With r2SCAN with semicore states, we obtain for a Ga atom (bonded to 4 O at 1.83 to 1.92 Å) in gallium zinc oxide (amorphous, 5 Ga per 1 Zn) (defect-free, melt-quenched sample 1) (remark: such values missed their lab check; a learned potential made the glass) a quadrupole coupling C_Q of ⁷¹Ga of 20.4 MHz. Calculations on a Ga atom (bonded to 4 O at 1.81 to 1.99 Å) in amorphous InGaZnO<sub>4</sub> with a low mass density of 4.75 g cm⁻³ (defect-free, melt-quenched sample 2) with r2SCAN with semicore states (remark: such values missed their lab check; a learned potential made the glass) yield a quadrupole coupling C_Q of ⁷¹Ga of 29.1 MHz. Calculations on a Cl atom (bonded to 3 W of the surface) of the adsorbed product of the step MoO2Cl2 → MoO2Cl* + Cl* on bare (110)-oriented tungsten surface (coverage = 0.88/nm2) with PBEsol ΔSCF on r2SCAN+rVV10 geometries (remark: not checked against measurements; the product may have lower forms) yield a core-level Cl 2p3/2 binding-energy shift (relative to Cl bonded to Mo in gaseous MoO2Cl2, after adding the adsorbate-free surface's work function) of -2.04 eV. Calculations on a C atom (in C10H14IrO4; bonded to 3 H and C; one of 4 alike) of the adsorbed product of the step Si-H* + Ir(acac)3 → Si-Ir(acac)2* + Hacac on dimerized Si(100) (2×1) with a monolayer of H, one on each dimer atom (coverage = 0.85/nm2) with HSE06 ΔSCF on r2SCAN+rVV10 geometries (remark: not checked against measurements; the product may have lower forms) yield a core-level C 1s binding-energy shift (relative to C bonded to 3 H and C in gaseous Ir(acac)3) of -0.28 eV. Calculations on a gain peak (mostly the antisymmetric deformation of CH3 bonded to O) in the infrared difference spectrum (after less before, reacting groups only, field normal to the surface, 20 cm-1 line width) of the step O-H* + SiPh(OMe)3 → O-SiPh(OMe)2* + MeOH on amorphous SiO<sub>2</sub> slab bearing 4.1 OH per square nanometer of surface (supercell cross-section 1.5 nm²) with r2SCAN+rVV10 (remark: not checked against measurements; one small patch, and a learned potential made the glass; the product may have lower forms) yield an infrared intensity gained (per cell, as that of one line of the same height) of 7.3 km/mol. Calculations on Si–Si bond cleavage by water in the Si cluster model SiH<sub>2</sub>(OH)-SiH(SiH<sub>3</sub>)<sub>2</sub> in the aqueous phase (microsolvated by 3 additional waters, in pure water, direct adduct-free channel) with r2SCAN-D4/SMD//B3LYP-D4 (remark: this method missed its lab check) yield a Gibbs energy barrier at 25 °C (largest rise from the reactants or any minimum reached first) of 77.1 kJ/mol and a log10 of the Eyring rate per bond in s⁻¹ (25 °C, in pure water) of -0.7. Calculations on the etch step *Ru + *OH + HF(g) → *Ru-F + H2O(g) (HF turning OH into H2O; once the site has reacted with 1 HF) on Ru(0001), with a quarter layer of O in hcp hollows (2×2) (1.01 nm^2 surface supercell) with rev-vdW-DF2//r2SCAN+rVV10 (remark: not checked against measurements; a better way to the gas may need less; no saddle was found; the barrier from the intact adsorbed state is unknown) yield an overall barrier (largest rise from any state to a later one, desorption included) of 1.37 eV. With HSE, we obtain for As on Ga's site in beta-Ga2O3 (C2/m) (octahedral Ga site, neutral) an on-site force constant of As (softest direction) of 14.3 eV/Å², an on-site force constant of As (intermediate direction) of 18.4 eV/Å² and an on-site force constant of As (stiffest direction) of 21.7 eV/Å². With harmonic transition-state theory on RPBE//rev-vdW-DF2, we obtain for MoO(CH<sub>2</sub>CHCH<sub>2</sub>)(ads) → MoO(ads) + CH<sub>2</sub>CHCH<sub>2</sub>(ads) on Mo(321) a log10 of the forward rate constant in s⁻¹ (200 °C) of 7.3, a log10 of the forward rate constant in s⁻¹ (300 °C) of 8.3, a log10 of the forward rate constant in s⁻¹ (400 °C) of 9.1 and a log10 of the backward rate constant in s⁻¹ (300 °C, per site at unit coverages) of 3.5. Calculations on a freestanding (111)-oriented HfO<sub>2</sub> thin film 8 cation layers thick, cut from the ferroelectric orthorhombic Pca2_1 phase (in-plane variable-cell relaxation, area A taken as cut, bare surfaces, polar axis ∥ [001]) with r2SCAN+rVV10 (remark: not checked against measurements) yield a spacing between cation layers 7 and 8 (counted from the polarization's positive face) of 2.962 Å. With rev-vdW-DF2, we obtain for N in place of one Ti atom 4.2 Å below the TiN(100) surface (optimized geometry has N off its nominal site) (remark: run without spin, though it may be magnetic) a height of N above the clean surface's top atoms of -2.95 Å, a displacement of N from the lattice site of 1.30 Å, a distance from N to the nearest N of 1.36 Å, a Bader charge of N of -0.73 e and a largest displacement of a host atom of 0.55 Å. Calculations on the band of the O-H stretch of hydrogen-bonded OH bonded to two Al (one mode per cell) at the reacting site after the step O-MoF5* + H2O → O-MoF4(OH)* + HF (earlier: MoF6 binds at O-H and loses F as HF) on hydroxylated alpha-Al<sub>2</sub>O<sub>3</sub> (0001) carrying 15.3 × 10¹⁴ bridging OH/cm² (supercell cross-section 1.4 nm²) with GGA-PBEsol (remark: the product may have lower forms) yield a mean length of the stretching bonds of 0.976 Å. Calculations on the recoil ejection of F from the surface of Si0.5Ge0.5(100)-(2×1), with one H on each dimer atom, then modified (H replaced by F: 3.3 per nm²) (outermost F atom with 1 F-Si bond to the surface, recoil along the outward surface normal, 1.22 nm² cell, 0 K) with r2SCAN molecular dynamics (remark: not checked against measurements) yield an outward kinetic energy left to the F once it has escaped (estimated after a recoil of 6.813 eV) of 0.17 eV and an outward kinetic energy left to the F once it has escaped (estimated after a recoil of 8.475 eV) of 2.11 eV. Calculations on C<sub>i</sub> in β-silicon nitride (charge +1, spin 1/2, about C1 symmetry, nucleus: Si with 3 N at 1.71 to 1.74 Å and 1 C at 1.82 Å, 1.82 Å from the atom with the most spin) with PBEsol on HSE06 geometries (remark: the isotropic part lacks core polarization) yield an isotropic ²⁹Si hyperfine coupling a of 31.0 MHz and an axial ²⁹Si hyperfine coupling b (A∥ = a + 2b) of 1.81 MHz. Calculations on the gas-phase abstraction Cu(acac)2 + OH → Cu(CH3C(O)CHC(CH2)O)(acac) + H2O (acac: acetylacetonate) with transition-state theory with Eckart tunneling on r2SCAN-D4//ωB97X-D3(BJ) (remark: not checked against measurements) yield a log10 of the rate constant in cm³ molecule⁻¹ s⁻¹ (100 °C, high-pressure limit) of -9.3, a log10 of the rate constant in cm³ molecule⁻¹ s⁻¹ (200 °C, high-pressure limit) of -9.6, a log10 of the rate constant in cm³ molecule⁻¹ s⁻¹ (300 °C, high-pressure limit) of -10.0 and a log10 of the rate constant in cm³ molecule⁻¹ s⁻¹ (400 °C, high-pressure limit) of -10.3.